Calculated properties

compound	symmetry	case	method	calculated band gap Eg [eV]	expt.
lime (calcium oxide)	-	(001) surface, thickness t = 19.4 Å	HSE06@PBE	4.3	bulk CaO (NaCl type, Fm-3m): band gap = 7.0 eV (approximate value)
NaPb	P4/mmm	(110) surface, 9.5 Å film	PBE	0.0	-
Na₃LiH₈O₄Cl₄	C2/m	-	LDA	4.7	-
ordered In₀.₅Ga₀.₅Se	R3m	-	HSE06@PBE	1.0	-